orthorhombic KRbPd3Te4 in #43 / DFT-PBE / volume 32.3 Å³/atom